With r2SCAN with HSE06 band edges, we obtain for N on S's site in AgMg2InS4 (I-42m) a spectral width of the emission at T = 300 K (e⁻ capture, initial q = 0) of 0.35 eV.
Calculations on Hf-site Cd in polar orthorhombic HfO2 (Pca21, No. 29) with r2SCAN with HSE06 band edges (remark: further charges may be stable) yield a spectral width of the emission at T = 300 K (e⁻ capture, initial q = -1) of 0.62 eV.
With r2SCAN with HSE06 band edges, we obtain for La on Ca's site in CaTiSiO5 (C2/c) (remark: further charges may be stable) an emission bandwidth at 300 K for hole capture by a center of charge 0 of 0.72 eV.
With HSE06, we obtain for antisite Se on the Zn sublattice in cubic Zn7MgSe8 (F-43m, No. 216) (site 4b at 0.5 0.5 0.5) a spectral width of the emission at T = 300 K (e⁻ capture, initial q = +1) of 0.39 eV.